Within r2SCAN, Sr₂CaCu₄O₈ (Cmmm) is found to have a D(E_F) of 0.22 per eV per atom.
Within r2SCAN+rVV10, La₂YBi₃ (P-3m1) is found to have a reflectance dip wavelength of 630 nm and a reflectance at the dip minimum of 39 %.
Within r2SCAN, Ti₃PdAl₂ (Cmmm) (remark: metallic, and in good metals electrons carry most of the heat) is found to have a K/μ of 2.04, a longitudinal sound velocity v_L of 6.36 km/s, a transverse sound velocity of 3.46 km/s, an average elastic wave velocity v_m of 3.86 km/s, a Debye characteristic temperature of 457 K and a minimum lattice thermal conductivity of 1.2 W m-1 K-1.
Within r2SCAN, Y₂ScAl₃ (P4/mmm) is found to have a R(450 nm) of 57 %, a R(550 nm) of 62 %, a R(633 nm) of 60 % and a R(650 nm) of 60 %.